Simulation summary

| Crystal | Symmetry | Case | Method | Remark | Result |
|---|---|---|---|---|---|
| ZrMoIr2Si2 | Pmc21 | under 8 GPa | DFT-r2SCAN | - | d_max from Zr to its first coordination shell 3.383 Å; dilatation ΔV/V -2.992 % |
| ordered ZnSe0.5Te0.5 | Pm | (001) in-plane biaxial strain of -0.75% | PET-OMat-S+D3(BJ) (machine-learned potential) | - | cell volume per atom 25.1 A^3/atom |
| ordered In0.5Ga0.5Se | R3m | - | DFT (LDA) | - | calculated band gap 0.23 eV |
| L12-ordered Fe3Au | - | - | MACE-MPA-0 (machine-learned potential) | - | Hill shear modulus 60.37 GPa; Young's modulus (Voigt–Reuss–Hill average) 161.3 GPa; elastic modulus C11 207.2 GPa; elastic modulus C12 141.8 GPa; elastic modulus C44 90.89 GPa; ν_VRH 0.336 |
| ordered Ge0.9Si0.1 | R3m | -1.5% biaxial strain in (0001), no Poisson relaxation | PBE0 | doubtful: the k-mesh, or the interpolation on it, may be too coarse | calculated band gap 1.51 eV |
| ordered Ga0.875Al0.125P0.375As0.625 | Pm | (001) in-plane biaxial strain of -2% | DFT-PBEsol | doubtful | electron effective mass m* 0.21 mₑ |
| ordered Sr0.5Ca0.5HfO3 | I-42m | (001) in-plane biaxial strain of -2.4% | DFT-r2SCAN | - | strain-induced change in total energy 15.96 meV per atom; mean in-plane stress (negative in compression) -8.315 GPa |
| ordered MgS0.5Te0.5 | P-4m2 | - | HSE06@PBE | - | calculated direct gap Eg,dir 2.503 eV |